Computed values

| Formula | Case | Theory | Remark | log10 of the defect diffusion coefficient in cm²/s at 300 °C perpendicular to [010] |
|---|---|---|---|---|
| the Si adatom on Mo/Si-terminated C11b MoSi2(103) | ideal cut | RPBE + transition-state theory with r2SCAN vibrations | the same calculation in r2SCAN missed its lab check on pure metals' adatoms; this ideal face wouldn't be stable in equilibrium | -9.2 |